Computed values

Within r2SCAN+U, NaMgNpBr6 (space group P-31c, #163) is found to have a Np 6d orbital occupancy per atom of 1.7, a Np 5f orbital occupancy per atom of 4.2, an occupied Np 5f band center relative to the valence band maximum of -0.32 eV, a Br 4p orbital occupancy per atom of 5.5 and an occupied Br 4p band center relative to the valence band maximum of -2.45 eV.